Calculated properties

Cu2GeSe2Te(100) surface (Imm2), 4.0 Å film
functional: r²SCAN
electron affinity: 4.20 eV

TlHfS2F(100) surface (P21/m), 15.0 Å film
functional: TM
electron affinity: 4.50 eV

Rb2HOBr(010) surface (P21/m), 8.8 Å film
functional: HISS
electron affinity: 1.12 eV

MgCdHg2Te4 (R3m), (11-20) surface, 9.2 Å film
functional: WC
electron affinity: 3.82 eV

Ba4PI5(010) surface (C2/m), 9.7 Å film
functional: PBEsol
electron affinity: 2.34 eV

AgBSe2(110) surface (I-42d), 10.0 Å film
functional: HSE06
electron affinity: 3.41 eV

Sn2GeSe6 (C2/m), sheet, 2 layers
functional: rev-vdW-DF2
electron affinity: 5.77 eV

BiAlO3, (001) slab, about 10 Å thick (on the ordered crystal's own axes), with Ga for the outermost Bi
functional: HSE06
electron affinity: 3.01 eV